Au on Si's site near the interface of pseudomorphic Si0.75Ge0.25 on Si(001), 2.0 Å from interface 1 into the Si, bonded to 4 Si atoms by hybrid DFT (HSE06) (remark: one site in one model; one charge is only metastable) → vertical level above valence band of Si0.75Ge0.25 (charge -1 to -2) 1.01 eV, relaxation energy after the vertical transition (charge -1 to -2) 0.11 eV, vertical level above valence band of Si0.75Ge0.25 (charge -2 to -1) 0.77 eV, relaxation energy after the vertical transition (charge -2 to -1) 0.13 eV, mass-weighted displacement ΔQ between the charge states (-1/-2) 2.0 amu^½ Å
V_Si near the interface of HfO2/SiO2 on Si0.75Ge0.25(001) strained to Si, 1.6 Å into Si0.75Ge0.25 from interface 4, lower (001) face of Si0.75Ge0.25 against SiO2, site bonded to 4 Si by hybrid DFT (HSE06) (remark: one site in one model; includes a wider rearrangement of the stack; not converged with the cell's size; this method missed its lab check) → vertical level above valence band of Si0.75Ge0.25 (charge 0 to -1) 0.65 eV, relaxation energy after the vertical transition (charge 0 to -1) 0.19 eV, vertical level above valence band of Si0.75Ge0.25 (charge -1 to 0) 0.28 eV, relaxation energy after the vertical transition (charge -1 to 0) 0.18 eV, mass-weighted displacement ΔQ between the charge states (0/-1) 2.7 amu^½ Å
interstitial H near the interface of nitrided SiO2 on Si0.75Ge0.25(110) strained to Si, 9.5 Å into Si0.75Ge0.25 from interface 1, Si coordination 2 (charge +1) and 1 (charge -1) by hybrid DFT (HSE06) (remark: one site in one model; a metastable level; this method missed its lab check) → vertical level above valence band of Si0.75Ge0.25 (charge +1 to 0) 0.78 eV, relaxation energy after the vertical transition (charge +1 to 0) 0.06 eV, vertical level above valence band of Si0.75Ge0.25 (charge 0 to +1) 0.64 eV, relaxation energy after the vertical transition (charge 0 to +1) 0.07 eV, mass-weighted displacement ΔQ between the charge states (+1/0) 1.2 amu^½ Å